Calculated properties

HSE06 gives TiSn<sub>2</sub>SiO<sub>6</sub> (#160) a magnetization M of 0.00 μB per atom.